Calculated properties

According to r2SCAN+rVV10, BaGe3S9Sr2 (space group P-1, no. 2) has an E(VB) − E(VB−1) of 0.23 eV.
At the HSE06 level, AsHMg2 (space group P21/m, no. 11) shows a computed energy gap of 2.6 eV.
At the r2SCAN level, Ac2Cs2IrO7 (space group R-3c, no. 167) shows an unsigned on-site spin magnetic moment (Ir, w/ SOC) of 1.11 μB.
At the r2SCAN level, Al2Hf2Zn (space group C2/m, no. 12) shows a principal EFG component V_zz at the Zn site of 3.29 ×10²¹ V/m², an asymmetry parameter η of the Zn EFG tensor of 0.29, a magnitude of e²qQ/h at the Zn site of 9.71 MHz and a highest zero-field quadrupole resonance frequency of the Zn nuclei of 2.87 MHz.
According to r2SCAN shifted to the HSE06 gap, O5Pb2Re (space group P2/c, no. 13) has a computed excess of the optical onset over the energy gap of 0.08 eV, an optical absorption edge at 10 μm⁻¹ (direct transitions only) of 1.39 eV, a direct optical absorption coefficient α at λ = 589 nm of 23 per μm and an ideal PCE at 0.5 μm absorber thickness (direct transitions only) of 29.6 %.
At the r2SCAN level, Rh5Sc6 (space group Immm, no. 71) shows a shortest Sc–Rh bond length of 2.75 Å.
According to r2SCAN, Nb3Mn3Ge2Si (space group P-62m) has a Drude plasma energy ħΩ_p of 2.21 eV, a root-mean-square Fermi velocity of 2.42 ×10⁵ m/s, a ρ_0 × λ of 27.5 ×10⁻¹⁶ Ω m², a min. plasma freq. of 2.04 eV, a maximum plasma frequency of 2.29 eV and a ρλ product along the best axis of 27.1 ×10⁻¹⁶ Ω m².
According to r2SCAN, Al14Mg3O24 (space group Cm, no. 8) has an electron effective mass at 20° from the a axis of 0.40 m₀, a b-axis electron effective mass of 0.41 m₀ and an effective electron mass at 20° to the ab-plane normal of 0.41 m₀.
At the r2SCAN level, Li2O2 (space group P-6m2, no. 187) shows an O–O nearest-neighbor distance of 1.52 Å and a shortest Li–O bond length of 1.94 Å.
At the r2SCAN level, BiHf2InPt2 (space group I-42d, no. 122) shows a principal EFG component V_zz at the Hf site of -8.52 ×10²¹ V/m², an asymmetry parameter η of the Hf EFG tensor of 0.96, a magnitude of e²qQ/h at the Hf site of 694 MHz, a highest zero-field quadrupole resonance frequency of the Hf nuclei of 134 MHz, a principal EFG component V_zz at the In site of -1.15 ×10²¹ V/m² and an asymmetry parameter η of the In EFG tensor of 0.00.
At the r2SCAN+rVV10 level, LaSb2Sn2 (space group Cmcm, no. 63) shows a reflectance (λ = 450 nm) of 62 %, a reflectance (λ = 550 nm) of 63 %, a reflectance (λ = 633 nm) of 63 % and a reflectance (λ = 650 nm) of 63 %.
According to r2SCAN, Sc2Ru3Si5 (space group Ibam) has a ⟨q_Bader⟩(Sc) of 1.64 e, a ⟨q_Bader⟩(Ru) of -1.35 e and a ⟨q_Bader⟩(Si) of 0.16 e.
At the r2SCAN level, Mg3Au4Zn2 (space group C2/m) shows an energy width ΔE of the hyperbolic window of 0.00 eV and a mean imaginary part of the interband dielectric function from 800 to 2500 nm of 45.
According to HSE06, M'-LuO4Ta has a computed smallest direct gap of 6.12 eV, a computed band gap with SOC of 5.75 eV and a computed minimum direct band gap with spin-orbit coupling of 6.06 eV.
At the r2SCAN+U level, CaO7P2V (space group P-1, no. 2) shows a G-modulus of 48.8 GPa, a Young's modulus of 122 GPa, a Poisson's ratio (μ) of 0.25, a crystallographic density D_x of 3.43 g cm⁻³, a hydrostatic bulk modulus of 75.9 GPa and an A^U of 1.1.
At the r2SCAN+rVV10 shifted to the HSE06 gap level, AsCsMg4Sb2 (space group P4/mmm, no. 123) shows an ordinary refractive index at 589 nm of 3.21 and a refractive index n in the crystallographic c direction at λ = 589 nm of 3.11.
At the r2SCAN level, CaHfMg14 (space group P4/mmm, no. 123) shows a volume-normalized absorption cross section of a small nanosphere in water (400–700 nm) of 11 μm²/μm³ and a volume-normalized absorption cross section of a small nanosphere in water (700–1350 nm) of 2.6 μm²/μm³.
According to r2SCAN+rVV10 shifted to the HSE06 gap, Cs2CoS2 (space group Ibam) has a long-wavelength limit of the optical refractive index n_∞ of 1.96, a high-frequency relative permittivity of 3.86, an index of refraction n for 589 nm light of 2.03, a static electronic birefringence of 0.145, a birefringence at 589 nm of 0.182 and an Abbe number V_d of 19.
At the r2SCAN+rVV10 level, ordered MgTe0.5Se0.5 (space group R3m, no. 160) shows an elastic stiffness C11 of 68.1 GPa, an elastic stiffness C12 of 32.8 GPa, an elastic stiffness C13 of 29.0 GPa, an elastic stiffness C33 of 73.7 GPa, an elastic stiffness C44 of 12.7 GPa and an elastic stiffness C14 of -6.2 GPa.
According to r2SCAN+U, CrMoO4 (space group Cmmm, no. 65) has an average spin moment per Cr atom including induced moments of 3 μB and an average spin moment per Mo atom including induced moments of 1 μB.
At the r2SCAN level, CuMg6Rh5 (space group Immm, no. 71) shows a DOS at the Fermi level of 0.39 per eV per atom.
At the r2SCAN+rVV10 level, CeCl6H2 (space group C2/c, no. 15) shows a principal EFG component V_zz at the Ce site of -9.03 ×10²¹ V/m², an asymmetry parameter η of the Ce EFG tensor of 0.31, a principal EFG component V_zz at the H site of 2.42 ×10²¹ V/m², an asymmetry parameter η of the H EFG tensor of 0.01, a magnitude of e²qQ/h at the H site of 0.167 MHz and a highest zero-field quadrupole resonance frequency of the H nuclei of 0.126 MHz.
At the r2SCAN level, Mg3Pt2 (space group C2/m, no. 12) shows an interband imaginary permittivity ε″ at 0.5 eV of 111, an interband imaginary permittivity ε″ at 0.75 eV of 82, an interband imaginary permittivity ε″ at 1 eV of 50, an interband imaginary permittivity ε″ at 1.25 eV of 30, an interband imaginary permittivity ε″ at 1.5 eV of 21 and an interband imaginary permittivity ε″ at 2 eV of 13.
At the r2SCAN level, Ca5In6Mg (space group Immm, no. 71) shows a shortest Mg–In bond length of 3.05 Å and a shortest Ca–In bond length of 3.21 Å.